Simulation summary

Q: What does HSE06 hybrid DFT give for Cl6 In1 Na3 in R3 (at 3 GPa)?
A: The atomic volume is 23.0 A^3/atom.